| crystal | space group | theory | calculated energy band gap [eV] |
|---|---|---|---|
| TaGe | Fdd2 | hybrid DFT (HSE06) | 0.0 |